| compound | space group | functional | reflectance (450 nm) [%] | reflectance (550 nm) [%] | reflectance (633 nm) [%] | reflectance (650 nm) [%] |
|---|---|---|---|---|---|---|
| ErHg3 | P63/mmc | r2SCAN meta-GGA | 61 | 67 | 74 | 75 |
| V$_{11}$Rh | Immm | r2SCAN meta-GGA | 54 | 57 | 60 | 60 |